First-principles data

Calculations on an O atom (bonded to 3 Ga; to 4 Ga without the defect; 3.33 Å from the defect) at interstitial H (charge +1; as a hydroxyl; nearest metals Ga at 2.5 Å, Ga at 2.6 Å, In at 2.7 Å, Ga at 3.2 Å and Ga at 3.4 Å) in amorphous In-Ga oxide (In:Ga = 1:5) with LAK on r2SCAN geometries (remark: such values missed their lab check; a learned potential made the glass; includes a lasting rearrangement of the glass) yield a ¹⁷O quadrupole coupling constant (C_Q) of 3.26 MHz. With LAK on r2SCAN geometries, we obtain for an O atom (bonded to 2 In and 1 Ga; 3.06 Å from the defect) at an O vacancy (charge 0; the missing O was bonded to 4 In; nearest metals In at 1.7 Å, In at 2.1 Å, In at 2.1 Å, In at 2.3 Å and Ga at 3.3 Å) in a-In–Ga–Zn–O with cation ratio In:Ga:Zn = 3:2:1 (remark: such values missed their lab check; a learned potential made the glass) a ¹⁷O quadrupole coupling constant (C_Q) of 4.44 MHz. With HSE06 on r2SCAN geometries, we obtain for an O atom (bonded to 2 Ga and 1 Zn; 3.33 Å from the defect) at interstitial H (charge -1; as H on metal; nearest metals Ga at 1.6 Å, Ga at 2.5 Å, Zn at 2.6 Å, Ga at 2.9 Å and Ga at 3.1 Å) in amorphous oxide of Ga and Zn in the atomic ratio 2:1 (remark: such values missed their lab check; a learned potential made the glass; usually not the lowest form at this charge) a ¹⁷O quadrupole coupling constant (C_Q) of 6.06 MHz. Calculations on an O atom (bonded to 4 In; 3.24 Å from the defect) at an O vacancy holding one H (charge -1; as H on metal; the missing O was bonded to 4 In; nearest metals In at 2.0 Å, In at 2.3 Å, In at 2.3 Å, In at 2.3 Å and In at 3.6 Å) in amorphous oxide of In and Ga in the atomic ratio 3:1 with HSE06 on r2SCAN geometries (remark: such values missed their lab check; a learned potential made the glass; it may ionize in a larger cell; metals trap two of the electrons, and in HSE06 such forms are almost never as stable as charge +1) yield a ¹⁷O quadrupole coupling constant (C_Q) of -2.36 MHz. With r2SCAN meta-GGA, we obtain for an O atom (bonded to 2 In and 1 Ga at 1.83 to 2.22 Å) in amorphous oxide of In and Ga in the atomic ratio 1:2 (sample 3, generated by quenching, no defect introduced) (remark: such values missed their lab check; a learned potential made the glass) a ¹⁷O quadrupole coupling constant (C_Q) of 5.41 MHz and an asymmetry ηQ of the quadrupole coupling tensor of 0.38. Calculations on an O atom (bonded to 4 In at 2.16 to 2.39 Å) in amorphous oxide of In and Zn in the atomic ratio 2:1 (sample 5, generated by quenching, no defect introduced) with HSE06 on r2SCAN geometries (remark: such values missed their lab check; a learned potential made the glass) yield a ¹⁷O quadrupole coupling constant (C_Q) of 4.53 MHz. With HSE06 on r2SCAN geometries, we obtain for an O atom (bonded to 2 In and 1 Ga at 1.85 to 2.19 Å) in amorphous In-Ga-Zn oxide (In:Ga:Zn = 2:3:1) (defect-free, quenched sample 3) (remark: such values missed their lab check; a learned potential made the glass) a ¹⁷O quadrupole coupling constant (C_Q) of 6.08 MHz. Calculations on an O atom (bonded to 2 In and 1 Ga at 1.91 to 2.15 Å) in amorphous InGaZnO4 cooled from the melt at 3 K/ps (sample 6, generated by quenching, no defect introduced) with r2SCAN meta-GGA (remark: such values missed their lab check; a learned potential made the glass) yield a ¹⁷O quadrupole coupling constant (C_Q) of 3.96 MHz and an asymmetry ηQ of the quadrupole coupling tensor of 0.69. Calculations on an O atom (bonded to 3 Ga; 3.58 Å from the defect) at an O vacancy (charge +2; the missing O was bonded to 3 Ga; nearest metals Ga at 2.0 Å, Ga at 2.2 Å, Ga at 2.2 Å, Ga at 3.1 Å and Ga at 3.6 Å) in amorphous oxide of Ga and Zn in the atomic ratio 5:1 with HSE06 on r2SCAN geometries (remark: such values missed their lab check; a learned potential made the glass; the sign means little, as η is near 1) yield a ¹⁷O quadrupole coupling constant (C_Q) of -3.92 MHz. With LAK on r2SCAN geometries, we obtain for an O atom (bonded to 3 In and 1 Zn; 3.75 Å from the defect) at interstitial H (charge -1; as H on metal; nearest metals Zn at 1.9 Å, In at 1.9 Å, In at 2.1 Å, In at 3.1 Å and In at 3.2 Å) in a-In–Ga–Zn–O with cation ratio In:Ga:Zn = 3:1:1 (remark: such values missed their lab check; a learned potential made the glass; usually not the lowest form at this charge; includes a lasting rearrangement of the glass) a ¹⁷O quadrupole coupling constant (C_Q) of 2.27 MHz. With r2SCAN meta-GGA, we obtain for an O atom (bonded to 3 Ga at 1.80 to 1.89 Å) in Ga2O3 (amorphous) (sample 8, generated by quenching, no defect introduced) (remark: such values missed their lab check; a learned potential made the glass) a ¹⁷O quadrupole coupling constant (C_Q) of 4.45 MHz and an asymmetry ηQ of the quadrupole coupling tensor of 0.52. With HSE06 on r2SCAN geometries, we obtain for an O atom (bonded to 2 Ga and 2 Zn; to 2 Ga and 1 Zn without the defect; 3.04 Å from the defect) at an O vacancy (charge 0; the missing O was bonded to 2 Ga and 1 Zn; nearest metals Ga at 1.4 Å, Zn at 1.8 Å, Ga at 2.0 Å, Zn at 3.1 Å and Zn at 3.2 Å) in amorphous Ga-Zn oxide (Ga:Zn = 1:1) (remark: such values missed their lab check; a learned potential made the glass) a ¹⁷O quadrupole coupling constant (C_Q) of 3.47 MHz. With LAK on r2SCAN geometries, we obtain for an O atom (bonded to 4 In; 2.29 Å from the defect) at an O vacancy (charge +2; the missing O was bonded to 2 In and 1 Ga; nearest metals Ga at 2.0 Å, In at 2.0 Å, In at 2.5 Å, In at 3.4 Å and In at 3.4 Å) in amorphous oxide of In and Ga in the atomic ratio 2:1 (remark: such values missed their lab check; a learned potential made the glass) a ¹⁷O quadrupole coupling constant (C_Q) of -1.80 MHz. Calculations on an O atom (bonded to 1 In and 2 Ga; 3.84 Å from the defect) at interstitial H (charge -1; as H on metal; nearest metals In at 1.8 Å, Ga at 2.2 Å, Ga at 2.5 Å, Ga at 2.7 Å and In at 2.8 Å) in a-In–Ga–Zn–O with cation ratio In:Ga:Zn = 1:4:1 with HSE06 on r2SCAN geometries (remark: such values missed their lab check; a learned potential made the glass; usually not the lowest form at this charge; includes a lasting rearrangement of the glass) yield a ¹⁷O quadrupole coupling constant (C_Q) of 4.27 MHz.